Zr2HgIn3 (#65), (151) face by r2SCAN -> work function φ 4.07 eV
MnAl2Si (#194), (21-30) face by r2SCAN -> work function φ 4.43 eV
LuNiRu (#74), (001) face, no spin by r2SCAN -> work function φ 3.59 eV
HfTa4Mo5 (#123), (110) face by r2SCAN -> work function φ 4.61 eV